| compound | system | functional | smallest Hf-Ir spacing around the Hf solute [angstrom] | net Bader charge of the Hf solute [e] | hafnium solute atomic volume from Voronoi analysis [Å³] |
|---|---|---|---|---|---|
| Hf in fcc Ir at the Σ = 11 symmetric tilt boundary, GB plane (113), rotation axis [1-10] | most favorable segregation site, 1 solute per 0.86 nm² | DFT-r2SCAN | 2.75 | 1.88 | 15.5 |